First-principles data

monoclinic Sc6GeAs2S3 (C2/m, no. 12)
functional: r2SCAN
46 component of the elastic stiffness tensor in Voigt notation: -9.2 GPa

Ni9Al3C (P4/mmm)
functional: r2SCAN
11 component of the elastic stiffness tensor in Voigt notation: 342 GPa
12 component of the elastic stiffness tensor in Voigt notation: 118 GPa
13 component of the elastic stiffness tensor in Voigt notation: 166 GPa
33 component of the elastic stiffness tensor in Voigt notation: 255 GPa
44 component of the elastic stiffness tensor in Voigt notation: 111 GPa
66 component of the elastic stiffness tensor in Voigt notation: 74.9 GPa

La5RuSn2 (Pbam)
functional: r2SCAN
11 component of the elastic stiffness tensor in Voigt notation: 59.4 GPa
12 component of the elastic stiffness tensor in Voigt notation: 33.2 GPa
13 component of the elastic stiffness tensor in Voigt notation: 37.1 GPa
22 component of the elastic stiffness tensor in Voigt notation: 87.7 GPa
23 component of the elastic stiffness tensor in Voigt notation: 37.8 GPa
33 component of the elastic stiffness tensor in Voigt notation: 88.1 GPa

Ag4Zn (I4/m)
functional: r2SCAN
11 component of the elastic stiffness tensor in Voigt notation: 130 GPa
12 component of the elastic stiffness tensor in Voigt notation: 86.9 GPa
13 component of the elastic stiffness tensor in Voigt notation: 97.4 GPa
33 component of the elastic stiffness tensor in Voigt notation: 117 GPa
44 component of the elastic stiffness tensor in Voigt notation: 41.6 GPa
66 component of the elastic stiffness tensor in Voigt notation: 32.5 GPa

tetragonal Pd7InS2 (I4/mmm, no. 139)
functional: r2SCAN
11 component of the elastic stiffness tensor in Voigt notation: 188 GPa
12 component of the elastic stiffness tensor in Voigt notation: 131 GPa
13 component of the elastic stiffness tensor in Voigt notation: 128 GPa
33 component of the elastic stiffness tensor in Voigt notation: 184 GPa
44 component of the elastic stiffness tensor in Voigt notation: 35.2 GPa
66 component of the elastic stiffness tensor in Voigt notation: 47.2 GPa

monoclinic Sc4Pd5Pt (C2/m, no. 12)
functional: r2SCAN
11 component of the elastic stiffness tensor in Voigt notation: 182 GPa
12 component of the elastic stiffness tensor in Voigt notation: 125 GPa
13 component of the elastic stiffness tensor in Voigt notation: 112 GPa
22 component of the elastic stiffness tensor in Voigt notation: 179 GPa
23 component of the elastic stiffness tensor in Voigt notation: 89.0 GPa
33 component of the elastic stiffness tensor in Voigt notation: 202 GPa

cubic Nb6MnAl (Pm-3, no. 200)
functional: r2SCAN
11 component of the elastic stiffness tensor in Voigt notation: 305 GPa
12 component of the elastic stiffness tensor in Voigt notation: 86.6 GPa
44 component of the elastic stiffness tensor in Voigt notation: 77.2 GPa

SmMn2Si2 (I4/mmm)
functional: r2SCAN
11 component of the elastic stiffness tensor in Voigt notation: 187 GPa
12 component of the elastic stiffness tensor in Voigt notation: 43.4 GPa
13 component of the elastic stiffness tensor in Voigt notation: 53.2 GPa
33 component of the elastic stiffness tensor in Voigt notation: 171 GPa
44 component of the elastic stiffness tensor in Voigt notation: 76.0 GPa
66 component of the elastic stiffness tensor in Voigt notation: 64.3 GPa

monoclinic MgCo3O6 (C2, no. 5)
functional: r²SCAN+U
46 component of the elastic stiffness tensor in Voigt notation: 9.1 GPa

monoclinic Ag2HgGeS4 (Pc, no. 7)
functional: r2SCAN
44 component of the elastic stiffness tensor in Voigt notation: 13.1 GPa
55 component of the elastic stiffness tensor in Voigt notation: 14.3 GPa
66 component of the elastic stiffness tensor in Voigt notation: 12.9 GPa
15 component of the elastic stiffness tensor in Voigt notation: 1.0 GPa
25 component of the elastic stiffness tensor in Voigt notation: 0.1 GPa
35 component of the elastic stiffness tensor in Voigt notation: 0.7 GPa

monoclinic IrSbS4 (C2/m, no. 12)
functional: r²SCAN+rVV10
44 component of the elastic stiffness tensor in Voigt notation: 63.8 GPa
55 component of the elastic stiffness tensor in Voigt notation: 38.8 GPa
66 component of the elastic stiffness tensor in Voigt notation: 22.1 GPa
15 component of the elastic stiffness tensor in Voigt notation: -21.8 GPa
25 component of the elastic stiffness tensor in Voigt notation: -7.2 GPa
35 component of the elastic stiffness tensor in Voigt notation: -49.7 GPa

BaAg2GeSeS3 (P1)
functional: r²SCAN+rVV10
11 component of the elastic stiffness tensor in Voigt notation: 69.3 GPa
12 component of the elastic stiffness tensor in Voigt notation: 36.1 GPa
13 component of the elastic stiffness tensor in Voigt notation: 34.8 GPa
22 component of the elastic stiffness tensor in Voigt notation: 65.4 GPa
23 component of the elastic stiffness tensor in Voigt notation: 36.0 GPa
33 component of the elastic stiffness tensor in Voigt notation: 89.5 GPa

monoclinic CaPd3F9 (Cc, no. 9)
functional: r2SCAN
11 component of the elastic stiffness tensor in Voigt notation: 72.0 GPa
12 component of the elastic stiffness tensor in Voigt notation: 37.4 GPa
13 component of the elastic stiffness tensor in Voigt notation: 35.9 GPa
22 component of the elastic stiffness tensor in Voigt notation: 49.0 GPa
23 component of the elastic stiffness tensor in Voigt notation: 24.0 GPa
33 component of the elastic stiffness tensor in Voigt notation: 75.2 GPa

orthorhombic La4CoPd3 (Pmm2, no. 25)
functional: r2SCAN
11 component of the elastic stiffness tensor in Voigt notation: 85.1 GPa
12 component of the elastic stiffness tensor in Voigt notation: 53.3 GPa
13 component of the elastic stiffness tensor in Voigt notation: 44.3 GPa
22 component of the elastic stiffness tensor in Voigt notation: 84.8 GPa
23 component of the elastic stiffness tensor in Voigt notation: 60.5 GPa
33 component of the elastic stiffness tensor in Voigt notation: 77.2 GPa

monoclinic SnTe5 (C2/m, no. 12)
functional: r²SCAN+rVV10
44 component of the elastic stiffness tensor in Voigt notation: 20.5 GPa
55 component of the elastic stiffness tensor in Voigt notation: 11.7 GPa
66 component of the elastic stiffness tensor in Voigt notation: 9.6 GPa
15 component of the elastic stiffness tensor in Voigt notation: 0.4 GPa
25 component of the elastic stiffness tensor in Voigt notation: 1.6 GPa
35 component of the elastic stiffness tensor in Voigt notation: -8.1 GPa

Y4Bi2S9 (P-3c1)
functional: r²SCAN+rVV10
11 component of the elastic stiffness tensor in Voigt notation: 110 GPa
12 component of the elastic stiffness tensor in Voigt notation: 65.2 GPa
13 component of the elastic stiffness tensor in Voigt notation: 56.1 GPa
33 component of the elastic stiffness tensor in Voigt notation: 91.4 GPa
44 component of the elastic stiffness tensor in Voigt notation: 30.1 GPa
14 component of the elastic stiffness tensor in Voigt notation: -3.3 GPa

rhombohedral Sc3Cu2Al7 (R-3m, no. 166)
functional: r2SCAN
11 component of the elastic stiffness tensor in Voigt notation: 196 GPa
12 component of the elastic stiffness tensor in Voigt notation: 45.5 GPa
13 component of the elastic stiffness tensor in Voigt notation: 56.5 GPa
33 component of the elastic stiffness tensor in Voigt notation: 213 GPa
44 component of the elastic stiffness tensor in Voigt notation: 78.0 GPa
14 component of the elastic stiffness tensor in Voigt notation: -2.4 GPa

orthorhombic TiMo3B4 (Amm2, no. 38)
functional: r2SCAN
44 component of the elastic stiffness tensor in Voigt notation: 224 GPa
55 component of the elastic stiffness tensor in Voigt notation: 199 GPa
66 component of the elastic stiffness tensor in Voigt notation: 256 GPa

monoclinic LiBa4W2N7 (P2/c, no. 13)
functional: r2SCAN
44 component of the elastic stiffness tensor in Voigt notation: 28.2 GPa
55 component of the elastic stiffness tensor in Voigt notation: 48.5 GPa
66 component of the elastic stiffness tensor in Voigt notation: 42.8 GPa
15 component of the elastic stiffness tensor in Voigt notation: 6.5 GPa
25 component of the elastic stiffness tensor in Voigt notation: 8.0 GPa
35 component of the elastic stiffness tensor in Voigt notation: 6.8 GPa

monoclinic La4GeBiS2 (P2/m, no. 10)
functional: r²SCAN+rVV10
11 component of the elastic stiffness tensor in Voigt notation: 108 GPa
12 component of the elastic stiffness tensor in Voigt notation: 36.9 GPa
13 component of the elastic stiffness tensor in Voigt notation: 47.0 GPa
22 component of the elastic stiffness tensor in Voigt notation: 117 GPa
23 component of the elastic stiffness tensor in Voigt notation: 51.9 GPa
33 component of the elastic stiffness tensor in Voigt notation: 105 GPa

Ba2SbAs (Cm)
functional: r²SCAN+rVV10
11 component of the elastic stiffness tensor in Voigt notation: 74.0 GPa
12 component of the elastic stiffness tensor in Voigt notation: 9.5 GPa
13 component of the elastic stiffness tensor in Voigt notation: 23.9 GPa
22 component of the elastic stiffness tensor in Voigt notation: 64.1 GPa
23 component of the elastic stiffness tensor in Voigt notation: 24.9 GPa
33 component of the elastic stiffness tensor in Voigt notation: 53.2 GPa

triclinic Au2SnF8 (P-1, no. 2)
functional: r²SCAN+rVV10
24 component of the elastic stiffness tensor in Voigt notation: 1.8 GPa
25 component of the elastic stiffness tensor in Voigt notation: 3.4 GPa
26 component of the elastic stiffness tensor in Voigt notation: 0.4 GPa
34 component of the elastic stiffness tensor in Voigt notation: 3.2 GPa
35 component of the elastic stiffness tensor in Voigt notation: -1.5 GPa
36 component of the elastic stiffness tensor in Voigt notation: -4.4 GPa

rhombohedral Nb3Cr8Al (R3m, no. 160)
functional: r2SCAN
11 component of the elastic stiffness tensor in Voigt notation: 354 GPa
12 component of the elastic stiffness tensor in Voigt notation: 178 GPa
13 component of the elastic stiffness tensor in Voigt notation: 165 GPa
33 component of the elastic stiffness tensor in Voigt notation: 364 GPa
44 component of the elastic stiffness tensor in Voigt notation: 87.6 GPa
14 component of the elastic stiffness tensor in Voigt notation: -12.2 GPa

monoclinic Y2CoCu (P21/m, no. 11)
functional: r2SCAN
44 component of the elastic stiffness tensor in Voigt notation: 28.3 GPa
55 component of the elastic stiffness tensor in Voigt notation: 18.7 GPa
66 component of the elastic stiffness tensor in Voigt notation: 25.6 GPa
15 component of the elastic stiffness tensor in Voigt notation: -8.2 GPa
25 component of the elastic stiffness tensor in Voigt notation: -1.1 GPa
35 component of the elastic stiffness tensor in Voigt notation: -0.2 GPa